Within DFT (r2SCAN), a Zn atom (bonded to 3 O; to 4 O without the defect; 1.69 Å from the defect) at an O vacancy with one H 2.4 Å away (charge -1; as H on metal; the missing O was bonded to 1 Ga and 2 Zn; the metals nearest to the vacant site are Ga at 1.4 Å, Zn at 1.6 Å, Zn at 1.7 Å, Ga at 3.3 Å and Ga at 3.4 Å) in amorphous Ga-Zn-O with Ga:Zn = 1:1 (remark: such values missed their lab check; a learned potential made the glass; metals trap two of the electrons) is found to have a quadrupole coupling C_Q of ⁶⁷Zn of -18.4 MHz and a field-gradient asymmetry η of 0.64.

A Zn atom (bonded to 4 O; 3.84 Å from the defect) at an O vacancy holding one H (charge +1; as H on metal; the missing O was bonded to 3 In and 1 Zn; nearest metals In at 2.0 Å, Zn at 2.3 Å, In at 2.4 Å, In at 2.5 Å and Zn at 2.8 Å) in amorphous In-Ga-Zn oxide (In:Ga:Zn = 2:1:3) was studied in LAK on r2SCAN geometries (remark: such values missed their lab check; a learned potential made the glass), where its quadrupole coupling C_Q of ⁶⁷Zn equals 44.6 MHz.

Within HSE06 on r2SCAN geometries, a Zn atom (bonded to 4 O; 3.15 Å from the defect) at an O vacancy with one H 3.2 Å away (charge -1; as H on metal; the missing O was bonded to 1 In, 1 Ga and 1 Zn; the metals nearest to the vacant site are In at 1.7 Å, In at 2.0 Å, In at 2.3 Å, Zn at 2.3 Å and Zn at 3.7 Å) in amorphous In-Ga-Zn oxide (In:Ga:Zn = 5:1:6) (remark: such values missed their lab check; a learned potential made the glass; the structure isn't a minimum in HSE06; metals trap two of the electrons, and in HSE06 such forms are almost never as stable as charge +1) is found to have a quadrupole coupling C_Q of ⁶⁷Zn of 42.3 MHz.

Within r2SCAN with semicore states, a Zn atom (bonded to 4 O at 1.92 to 2.07 Å) in amorphous In-Zn-O with In:Zn = 1:3 (melt-quench model no. 6, without defects) (remark: such values missed their lab check; a learned potential made the glass) is found to have a quadrupole coupling C_Q of ⁶⁷Zn of -22.8 MHz.

A Zn atom (bonded to 4 O at 1.94 to 2.03 Å) in amorphous In-Zn-O with In:Zn = 1:5 (melt-quench model no. 3, without defects) was studied in r2SCAN with semicore states (remark: such values missed their lab check; a learned potential made the glass), where its quadrupole coupling C_Q of ⁶⁷Zn equals 11.0 MHz.

Within DFT (r2SCAN), a Zn atom (bonded to 5 O; 3.82 Å from the defect) at an O vacancy holding one H (charge +1; as H on metal; the missing O was bonded to 1 Ga and 3 Zn; nearest metals Ga at 1.8 Å, Zn at 2.3 Å, Zn at 2.4 Å, Zn at 2.5 Å and Zn at 3.6 Å) in amorphous Ga-Zn-O with Ga:Zn = 1:2 (remark: such values missed their lab check; a learned potential made the glass) is found to have a quadrupole coupling C_Q of ⁶⁷Zn of 17.5 MHz and a field-gradient asymmetry η of 0.72.

Within r2SCAN with semicore states, a Zn atom (bonded to 4 O at 1.93 to 2.05 Å) in amorphous In-Zn-O with In:Zn = 1:1 (melt-quench model no. 6, without defects) (remark: such values missed their lab check; a learned potential made the glass) is found to have a quadrupole coupling C_Q of ⁶⁷Zn of 18.4 MHz.

A Zn atom (bonded to 4 O; 3.75 Å from the defect) at an O vacancy holding one H (charge -1; as H on metal; the missing O was bonded to 4 Zn; nearest metals Zn at 1.6 Å, Zn at 1.7 Å, Zn at 1.7 Å, Zn at 2.2 Å and Zn at 3.5 Å) in amorphous Ga-Zn-O with Ga:Zn = 1:5 was studied in HSE06 on r2SCAN geometries (remark: such values missed their lab check; a learned potential made the glass; metals trap two of the electrons, and in HSE06 such forms are almost never as stable as charge +1), where its quadrupole coupling C_Q of ⁶⁷Zn equals 20.5 MHz.

A Zn atom (bonded to 4 O; 3.48 Å from the defect) at an O vacancy (charge +2; the missing O was bonded to 4 In; nearest metals In at 2.4 Å, In at 2.5 Å, In at 2.5 Å, In at 2.7 Å and Zn at 3.5 Å) in amorphous In-Zn-O with In:Zn = 2:1 was studied in DFT (r2SCAN) (remark: such values missed their lab check; a learned potential made the glass), where its quadrupole coupling C_Q of ⁶⁷Zn equals 28.9 MHz and its field-gradient asymmetry η equals 0.17.

Within r2SCAN with semicore states, a Zn atom (bonded to 4 O at 1.91 to 2.04 Å) in amorphous In-Zn-O with In:Zn = 1:2 (melt-quench model no. 6, without defects) (remark: such values missed their lab check; a learned potential made the glass) is found to have a quadrupole coupling C_Q of ⁶⁷Zn of 31.1 MHz.

A Zn atom (bonded to 4 O; to 5 O without the defect; 3.64 Å from the defect) at interstitial H (charge -1; as a hydroxyl; nearest metals In at 2.6 Å, Ga at 2.6 Å, In at 2.7 Å, Ga at 2.8 Å and In at 2.8 Å) in amorphous InGaZnO_x (In/Ga/Zn molar ratio 2/3/1) was studied in HSE06 on r2SCAN geometries (remark: such values missed their lab check; a learned potential made the glass; metals trap two of the electrons, and in HSE06 such forms are almost never as stable as charge +1; includes a lasting rearrangement of the glass), where its quadrupole coupling C_Q of ⁶⁷Zn equals -26.7 MHz.

A Zn atom (bonded to 3 O and 1 H; to 4 O without the defect; 1.67 Å from the defect) at an O vacancy with one H 3.4 Å away (charge -1; as H on metal; the missing O was bonded to 1 Ga and 2 Zn; the metals nearest to the vacant site are Zn at 1.6 Å, Zn at 1.7 Å, Zn at 2.1 Å, Zn at 2.2 Å and Zn at 3.3 Å) in amorphous InGaZnO_x (In/Ga/Zn molar ratio 1/1/4) was studied in HSE06 on r2SCAN geometries (remark: such values missed their lab check; a learned potential made the glass; it may ionize in a larger cell; metals trap two of the electrons, and in HSE06 such forms are almost never as stable as charge +1; includes a lasting rearrangement of the glass), where its quadrupole coupling C_Q of ⁶⁷Zn equals 42.1 MHz.